Calculated properties

According to HISS, a cadmium atom occupying a copper lattice site in L12 Au<sub>3</sub>Cu (1 in 8) has an average DOS within approximately ±0.4 eV of the Fermi level of 0.236 states/eV per atom. At the DFT (PBEsol) level, an antimony atom occupying a tungsten lattice site in CaWO<sub>4</sub> in #15 (1 in 4) (remark: doubtful: it relaxed to a cell whose proportions differ from the given one's by over 8%) shows a net magnetic moment of the simulation cell (spin only) of 1 μ_B and a maximum atom-resolved spin moment of 0.186 μ_B. According to r²SCAN+D3(BJ), YPdZn in #189 has a ΔE<sub>f</sub> of -0.76 eV/atom. According to r2SCAN meta-GGA, a germanium atom occupying an indium lattice site in Nb<sub>4</sub>InGaB<sub>2</sub> in #187 (1 in 4) has an energy of substitution of -0.07 eV.